[r2SCAN + a Boltzmann-Landauer line model] polycrystalline fcc Au interconnect line with no liner, aspect ratio of 2, T = 295 K, totally diffuse walls, grain length matching line width (remark: not checked against measurements; some of the line model's inputs missed their lab checks; the functionals differ widely on the bulk resistivity): resistivity from phonon scattering = 2.81 μΩ cm, resistivity added by wall scattering (10 nm wide trench) = 6.13 μΩ cm, resistivity added by wall scattering (20 nm wide trench) = 3.03 μΩ cm